Computed values

compound & symmetry & case & theory & remark & result \\
\hline
the reaction MoO2Br2* → MoOBr2* + O* on Mo(110) precovered with 3.6 C2H5 per nm² & - & 1.12 nm² cell & rev-vdW-DF2 & this method missed its lab check on clean surfaces' barriers; the layer rearranges into a higher form than its reference, and a lower one may exist & apparent activation barrier, referenced to the gas-phase reactant -4.66 eV; TS energy shift, covered minus clean surface, gas-referenced 0.42 eV \\
ruthenium aluminide & Pm-3m & [1-10]-oriented step edge on the (110) face, unreconstructed monolayer-high step on vicinal (5 5 -1) with 14.9 Å wide terraces, edge termination favored by PBEsol at the midpoint of the chemical potential range, 7-fold Al as its least coordinated atom, 0.5 extra Al atoms per step repeat over bulk plus terraces, average for 10-fold coordinated Ru with a 3.09 Å bond cutoff & PBEsol & - & displacement Δz from the ideal bulk site along the outward normal of the vicinal surface -0.04 angstrom; mean bond strain with respect to the bulk crystal -0.5 %; centroid of the occupied d-projected DOS with respect to EF -1.84 eV \\